| Compound | Symmetry | Case | Theory | Remark | Result |
|---|---|---|---|---|---|
| CsAsSTe | R3m | - | GAM | - | ΔH<sub>f</sub> -0.25 eV/atom |
| wurtzite boron nitride | - | under uniaxial strain of +2.4% in the [11-20] direction, other dimensions fixed | PBEsol | - | strain energy E<sub>s</sub> 9.482 meV per atom; axial stress under uniaxial loading (tensile positive) 21.13 GPa |
| HfZrGe2As2 | P4mm | - | LAK | - | volume 19.3 Å^3/atom |
| Pb5S4Te | I-4m2 | - | HISS | - | calculated smallest valence-to-conduction band gap at the same k-point 1.045 eV; hole eff. mass (directional harmonic avg.) 0.542 m₀ |
| BaAlGaO4 | Cc | - | MACE-MPA-0 (machine-learned potential) | - | volume 16.0 Å^3/atom |
| GdSnN | P4/nmm | - | r²SCAN | - | calculated bandgap 0.00 eV |
| AlB<sub>3</sub>Sb<sub>3</sub>As | Pm | - | PBEsol | without LO-TO splitting | highest optical phonon frequency at Γ 584 cm^-1 |
| HgInAsSe | R3m | - | HSE06 | - | calculated bandgap 0.19 eV |